Simulation summary

crystal; symmetry; case; method; magnetic moment [μB per atom]
CrZn3Se4; No. 215; spins antiparallel between neighbouring (001) planes; HSE06; 0.00
HoAs2O4I; No. 123; -; PBEsol+SOC; 0.48
Rb2UBr6; No. 225; (001) in-plane biaxial strain of +4.5%; r2SCAN; 0.22
TaFe; No. 221; moments at tetrahedral angles; WC; 0.00
Co2NiCu; No. 11; -; SOGGA; 0.93
TiCoPtZn; No. 216; using the TiCoNiZn cell parameters; LDA (VWN); 0.12
paramontroseite vanadium(IV) oxide; -; [001] axis strained uniaxially by +2%; LDA; 0.33
Co2VGeSi2; No. 123; -; PBEsol; 0.07